According to rev-vdW-DF2, a sheet of NbSnS4 (space group P2/m) (1 layer) has an E_vac − E_F of 6.10 eV.

At the PBE level, the (010) surface of WNb (space group Cmmm) (9.1 Å film) shows a density of electronic states g(E) within roughly 0.2 eV on either side of the Fermi level of 0.855 states/eV per atom.

At the PBE level, a sheet of BiSbI5Br (remark: doubtful: the cell and its end members may not have kept one structure) shows an enthalpy of mixing from the two-dimensional end members BiSbI6 and BiSbBr6 of the same structure type of 1.215 meV per atom.

At the PBE0@PBE level, the ordered Ga0.5Al0.5BN2 (11-20) surface (space group P3m1, #156) (5.7 Å film) shows an EA of 2.26 eV.

At the PBE level, ordered Ga0.5In0.5P (space group C2/m, #12) shows an a of 6.550 angstrom, a lattice constant b of 3.772 angstrom and a length of lattice vector c of 6.588 angstrom.

According to PBEsol, the PbSnSSe (11-20) surface (space group R3m, #160) (8.4 Å film) has a valence band maximum below the vacuum level of 4.49 eV.

At the PBE level, the (110) surface of FeCoB (space group Fmmm) (7.2 Å film) shows a mean nearest-neighbour distance of 2.034 angstrom, a z_max − z_min of the slab's atomic positions of 6.438 angstrom and a shortest interatomic distance of 1.922 angstrom.

At the PBEsol level, the neutral phosphorus vacancy in ordered Ga0.5Al0.5P (space group P-4m2, #115) (32-atom cell) (remark: doubtful) shows a total spin magnetic moment of the cell of 0.476 Bohr magnetons and a highest spin magnetic moment among all atomic sites of 0.059 Bohr magnetons.

According to PBEsol, the ordered Zr0.25Ti0.75N (010) surface (space group C2/m, #12) (6.1 Å film) has a density of electronic states g(E) within roughly 0.2 eV on either side of the Fermi level of 0.477 states/eV per atom.

According to WC, ordered PdSi0.75Ge0.25 (space group Pm, #6) has a V/N of 15.1 Å3/atom.

At the PBE+D3(BJ) level, a 2D form of ordered Mg0.5Hg0.5I2 (space group P21/m, #11) (1 layer) shows a calculated minimum direct band gap of 1.995 eV.

According to optB88-vdW, Zr2NbCN2 (space group Imm2, #44) (remark: doubtful: it includes the strain energy of another functional's geometry) has a formation energy from the elements of -1.50 eV per atom.

According to r²SCAN, a neutral nitrogen interstitial defect in CsCl-type NiAl (32-atom cell) has a maximum displacement of a host atom from its unrelaxed position of 0.402 angstrom.

According to RPBE, Pd3IrCo6 (space group Pm) has a net magnetization of 1.20 μB/atom.

At the PBE level, a germanium-for-gallium substitution in GaAlO3 (space group R32, #155) (25% Ge) (remark: doubtful: the moment doesn't fit the electron count, so bands are partly filled on this k-mesh) shows a total spin magnetic moment of the cell of 0.671 Bohr magnetons and a highest spin magnetic moment among all atomic sites of 0.183 Bohr magnetons.

According to PBE+D3(BJ), V2PAsS6 (space group Cm, #8) has an a of 5.964 angstrom, a lattice constant b of 10.64 angstrom, a length of lattice vector c of 6.452 angstrom, a density of 3.445 g/cm3, a mean nearest-neighbour distance of 2.226 angstrom and a β (conventional cell) of 109.5 deg.